Calculated properties

Calculations on Ti<sub>3</sub>GaB<sub>4</sub> in Pmmm, orthorhombic with PBEsol yield a bulk modulus B<sub>0</sub> of 208 GPa. With PBEsol, we obtain for TiNbWN<sub>3</sub> in P-6, hexagonal a bulk modulus B<sub>0</sub> of 349 GPa. With PBEsol, we obtain for MoIr2Zn in P4/mmm a bulk modulus B<sub>0</sub> of 269 GPa. With PBEsol, we obtain for Zn<sub>2</sub>SnSe<sub>4</sub> in I-4, tetragonal a bulk modulus B<sub>0</sub> of 39 GPa. Calculations on Rh<sub>2</sub>ZnAl in P4/mmm, tetragonal with MACE-MPA-0 (machine-learned potential) yield a bulk modulus B<sub>0</sub> of 173 GPa. With PBEsol, we obtain for Sc<sub>3</sub>Pb<sub>2</sub> in R-3m, rhombohedral a bulk modulus B<sub>0</sub> of 55 GPa. Calculations on MnFe<sub>2</sub>Co<sub>3</sub> in P4/mmm, tetragonal with HSE06 yield a bulk modulus B<sub>0</sub> of 141 GPa. With PBEsol, we obtain for Au<sub>2</sub>NiSn in P4/mmm, tetragonal a bulk modulus B<sub>0</sub> of 149 GPa. Calculations on Al<sub>4</sub>PAsSb<sub>2</sub> in Amm2, orthorhombic with PET-OMAD-S (machine-learned potential) yield a bulk modulus B<sub>0</sub> of 61 GPa. Calculations on Al<sub>3</sub>InP<sub>2</sub>AsSb in P1, triclinic with GFN1-xTB (tight binding) yield a bulk modulus B<sub>0</sub> of 22 GPa. With MACE-MPA-0 (machine-learned potential), we obtain for TaPd2 in I4/mmm a bulk modulus B<sub>0</sub> of 216 GPa. Calculations on Ni<sub>3</sub>PdZn<sub>8</sub> in Pm-3m, cubic with PBEsol yield a bulk modulus B<sub>0</sub> of 106 GPa. Calculations on VInO3 in R-3 with PBEsol (remark: doubtful: the k-mesh, or the interpolation on it, may be too coarse) yield a bulk modulus B<sub>0</sub> of 190 GPa. Calculations on Ru<sub>2</sub>RhNiAl<sub>4</sub> in Pmm2, orthorhombic with HSE06 yield a bulk modulus B<sub>0</sub> of 208 GPa. Calculations on ZrGa<sub>2</sub>In in P4/mmm, tetragonal with PET-MAD-S 1.6 (machine-learned potential) yield a bulk modulus B<sub>0</sub> of 82 GPa. Calculations on Ca<sub>3</sub>YLu<sub>2</sub>Ni<sub>6</sub> in Cmmm, orthorhombic with PBEsol yield a bulk modulus B<sub>0</sub> of 68 GPa. With SG4, we obtain for NbRu2 in Fd-3m a bulk modulus B<sub>0</sub> of 283 GPa. With vdW-DF, we obtain for RbScSe<sub>2</sub> in R-3m, rhombohedral a bulk modulus B<sub>0</sub> of 40 GPa. With PBEsol, we obtain for Ti3W3Ge2Si in P-62m a bulk modulus B<sub>0</sub> of 200 GPa. With PBEsol, we obtain for Sr2Ag2SeTeF2 in P4mm a bulk modulus B<sub>0</sub> of 57 GPa. Calculations on HfTi5N6 in P-6m2 with PET-MAD-S 1.6 (machine-learned potential) yield a bulk modulus B<sub>0</sub> of 254 GPa. With PET-OMat-S (machine-learned potential), we obtain for NbAg4 in I4/m a bulk modulus B<sub>0</sub> of 111 GPa. With SevenNet-0 (machine-learned potential), we obtain for Zr4AgAu3Zn4 in Imm2 a bulk modulus B<sub>0</sub> of 115 GPa. With PBEsol, we obtain for Ta<sub>3</sub>Mo<sub>2</sub>Co in P4/mmm, tetragonal a bulk modulus B<sub>0</sub> of 242 GPa. With HSE06, we obtain for GaSbAs2 in R-3m a bulk modulus B<sub>0</sub> of 78 GPa. With PBEsol, we obtain for NaScTe<sub>2</sub> in P-3m1, trigonal a bulk modulus B<sub>0</sub> of 35 GPa. Calculations on Sc<sub>2</sub>SbSe in P4/mmm, tetragonal with LDA yield a bulk modulus B<sub>0</sub> of 85 GPa. Calculations on Pd2AuCu in P4/mmm with MACE-MPA-0 (machine-learned potential) yield a bulk modulus B<sub>0</sub> of 143 GPa. Calculations on Bi<sub>4</sub>Te<sub>3</sub>S<sub>3</sub> in Pmn2<sub>1</sub>, orthorhombic with PET-OMAD-S+D3(BJ) (machine-learned potential) (remark: doubtful: it relaxed to a cell whose proportions differ from the given one's by over 8%) yield a bulk modulus B<sub>0</sub> of 33 GPa. With PBEsol, we obtain for RhAgCu<sub>4</sub> in F-43m, cubic a bulk modulus B<sub>0</sub> of 172 GPa. With MACE-MPA-0 (machine-learned potential), we obtain for Ca<sub>4</sub>YScSe<sub>6</sub> in C2/m, monoclinic a bulk modulus B<sub>0</sub> of 56 GPa. Calculations on BiSb3P4S4 in P1 with rVV10 yield a bulk modulus B<sub>0</sub> of 21 GPa.